Computed values

Formula & System & Functional & Remark & Activation energy relative to the separately adsorbed reactants [eV] \\
\hline
reaction Ru(Me-amd)2(CO)2* + O* → Ru(Me-amd)2(CO)* + CO2* on Ru(0001) & Me-amd: N,N'-dimethylacetamidinate & r2SCAN+rVV10//rev-vdW-DF2 & the same calculation in rev-vdW-DF2 missed its lab check; only an estimate, as no saddle converged & 1.30 \\